ZrCl₄ adsorbed on the hydroxylated monoclinic HfO₂ (001) surface (7.6 bridging OH/nm²), molecularly adsorbed at 0.95 per nm²
functional: rev-vdW-DF2//r2SCAN+rVV10
remark: not checked against measurements
E_ads (negative for stable adsorption): -2.39 eV

zinc-blende ZnTe, Ru on the Zn site (Ru_Zn)
functional: r2SCAN+rVV10 with HSE06 band edges
remark: spin-orbit coupling matters here, and is left out; less sure for a partly filled d or f shell
transition level ε(+/0) measured from the VBM: 0.68 eV
transition level ε(+/0) measured down from the CBM: 1.64 eV
transition level ε(0/-) measured from the VBM: 1.15 eV
transition level ε(0/-) measured down from the CBM: 1.18 eV

Si–Si bond rupture in aqueous medium with HF as the etching species (silicon represented by the cluster SiHF₂–SiH₃), microsolvated by 3 extra waters, 1 mol/L etchant, associative route
functional: PBE0-D3(BJ)/SMD//B3LYP-D4
remark: this method missed its lab check
Gibbs free energy of association of the separated reactants into the reactant complex at 25 °C: 26.1 kJ mol⁻¹
Gibbs free energy of the first transition state (Si-F bond formation and 2 H transfers) relative to the separated reactants at 25 °C: 29.2 kJ mol⁻¹
Gibbs energy of the addition intermediate at 25 °C measured from the isolated reactants: 13.4 kJ mol⁻¹
relative Gibbs free energy of transition state 2 at 25 °C (Si–Si bond cleavage and H transfer, separated reactants taken as zero): 78.2 kJ mol⁻¹
Gibbs free energy change from the separated reactants to the product complex at 25 °C: -80.0 kJ mol⁻¹

amorphous Si3N4 with 4.3 NH2 and 4.3 NH per nm², reaction N-H* + Ru(tmm)(CO)3 → N-Ru(CO)3(tmm·H)* (Ru(tmm)(CO)3 = tricarbonyl(trimethylenemethane)ruthenium) at a full inhibitor layer of trichloro(propyl)silane (bound by Si(nPr)Cl3 + H* → SiC3H7Cl2* + HCl; 2.6 per nm²), less one molecule per cell,, 1.16 nm² cell, gas at 10 Pa
functional: transition-state theory on optB88-vdW//r2SCAN+rVV10
remark: not checked against measurements; from a constrained structure, not a true saddle; its edge-sharing tetrahedra may be unusually reactive; one patch of a glass that a learned potential made; the product can fall back, so it assumes a further step that takes 1 s; the slab has a lower form; the true top may be higher; with estimated vibrations
log10 of the site-normalised net rate (s⁻¹) at 150 °C, parallel reactions not considered: -20.8
log10 of the site-normalised net rate (s⁻¹) at 250 °C, parallel reactions not considered: -19.4
log10 of the site-normalised net rate (s⁻¹) at 350 °C, parallel reactions not considered: -18.5

bare W(110), inhibitor layer of trichloro(propyl)silane (bound by Si(nPr)Cl3 → SiC3H7* + 3 Cl*), 1.48 nm² cell
functional: optB88-vdW//r2SCAN+rVV10
remark: r2SCAN+rVV10 missed its lab check on layers' densities and losses
ΔE per molecule added, θ = 0 → 0.7 nm⁻²: -4.84 eV
ΔE per molecule added, θ = 0.7 → 1.3 nm⁻²: -4.59 eV
ΔE per molecule added, θ = 1.3 → 2 nm⁻²: -3.28 eV

bare C54-TiSi2(001), C atom (bonded to 2 C and N; one of 2 alike) of intact adsorbed benzotriazole, coverage 0.64 per nm²
functional: PBEsol ΔSCF on r2SCAN+rVV10 geometries
remark: not checked against measurements; the thin slab distorts; the surface is metastable, as it has a lower form
core-level C 1s binding-energy shift (relative to C bonded to N and 2 C in gaseous benzotriazole, 1.38, 1.40 and 1.41 Å from its heavy neighbours, after adding the adsorbate-free surface's work function): -1.68 eV

NH₃ on α-cristobalite SiO₂(101) with 4.9 single silanols per nm², molecularly adsorbed at 0.61 per nm²
functional: r2SCAN+rVV10
remark: this method missed its lab check
E_ads (negative for stable adsorption): -0.72 eV

Ge–S bond scission in GeH₂(OH)-SGeH₃, a molecular model of GeS₂, via acidic hydrolysis with H₃O⁺ in water, explicit solvation by 3 extra waters, 1 molar etchant, direct channel, not via an adduct
functional: LC-ωPBE-D3(BJ)/SMD//B3LYP-D4
remark: this method missed its lab check; probably too high, as the hydronium must stay beside the bond
Gibbs free energy of association of the separated reactants into the reactant complex at 25 °C: 27.4 kJ mol⁻¹
ΔG‡ relative to separated reactants (Ge–O forming, Ge–S breaking, 2 H transfers, 25 °C): 105.2 kJ mol⁻¹
Gibbs free energy change from the separated reactants to the product complex at 25 °C: 51.1 kJ mol⁻¹

the aqueous oxidation of the Ge-Ge bond of GeH2(OH)-GeH3 (a cluster model of germanium) by peracetic acid, 3 further explicit waters, etchant at 1 mol/L, multistep oxidation
functional: ωB97M-V/SMD//B3LYP-D4
remark: this method missed its lab check; the change with temperature is unreliable; B3LYP-D4 and ωB97M-V disagree, so the saddle may be misplaced; probably too high, as this functional overestimates saddles with a long O-O bond; ωB97M-V's barriers for Ge and SiGe are far above those from measured etch rates
maximum Gibbs energy rise from the reactants or any minimum to a later transition state at 80 °C: 119.0 kJ mol⁻¹
log10 of the per-bond transition state theory rate in s⁻¹ at 80 °C in 1 M etchant: -4.7

bixbyite In₂O₃ [Ia3̄], pair made of C on the O site and F on the O site (C_O–F_O), ground-state structure at each charge state q
functional: HSE06
remark: the pair may not be bound; not checked against measurements
relaxation volume in charge state +3 with the Fermi level at the valence band maximum: 16.3 Å3
relaxation volume (charge state +3, electron reservoir at the CBM): 34.1 Å3
min. slope of formation energy vs. (001) biaxial tensile strain across orientational variants of the defect, q = +3, E_F = VBM: -269 meV/%
maximum dE_f/dε over defect orientations for biaxial tensile strain in the (001) plane, q = +3, E_F at the VBM: -79 meV/%
dE_f/dε for uniaxial stress ∥ [110] (ε > 0 in tension, q = +3, E_F = E_VBM, min. over orientations): -92 meV/%
formation energy change per unit tensile strain under [110] uniaxial stress, highest value over orientations, q = +3, E_F at the valence band maximum: 26 meV/%

gaseous CrOI2, name: diiodooxochromium
functional: ωB97M-V//ωB97X-D3(BJ)
remark: not checked against measurements; a ground state's spin is unsure; spin-contaminated
adiabatic ionization energy (AIE): 9.57 eV

Zn substituting for one Si atom in the top layer of the Co/Si-terminated CoSi(100) surface
functional: RPBE on rescaled rev-vdW-DF2 geometries
remark: the same calculation in rev-vdW-DF2 missed its lab check on pure metals
segregation energy E_seg with respect to the same type of site at a depth of 4.4 Å (negative if this site is favoured): -0.32 eV

incoming B atom adsorbed on Mo(110) with 10.7 F per nm² already on the surface, periodic surface cell of 1.12 square nanometres
functional: rev-vdW-DF2
remark: this method missed its lab check on clean surfaces; the layer has a lower arrangement that the search missed
ΔE_form (ref. BH₃(g) and H₂(g)): -0.71 eV
adsorption energy relative to that on the clean surface (positive = destabilized): 0.26 eV

the reaction Zn(C2H5)(hfac)* → Zn(C2H5)* + hfac* on Rh(111), hfac: hexafluoroacetylacetonate
functional: optB88-vdW//rev-vdW-DF2
remark: the same calculation in rev-vdW-DF2 missed its lab check
activation energy (E_a) relative to the adsorbed reactant state: 0.19 eV
E_TS − E(gas-phase reactant): -2.47 eV

ordered PbZr₀.₅Ti₀.₅O₃ [R3m], As on the O site (As_O), Wyckoff site 9b, coordinated by 1 Zr, 1 Ti and 1 Pb at an average distance of 2.19 Å, growth conditions most favorable for this defect, Δμ_As = -0.07 eV and Δμ_O = -2.35 eV relative to the elemental phases
functional: r2SCAN with HSE06 band edges
remark: an unsure finite-size correction; not checked against measurements
E_form at the VBM (q = +5): -6.17 eV

Ir(111) (clean surface), S atom (bonded to H and C, and to Ir of the surface) of intact adsorbed MeSH, adsorbate coverage of 0.98 per nm²
functional: RPBE ΔSCF on r2SCAN+rVV10 geometries
remark: not checked against measurements
core-level S 2p3/2 binding-energy shift (relative to S bonded to H and C in gaseous MeSH, after adding the adsorbate-free surface's work function): -0.37 eV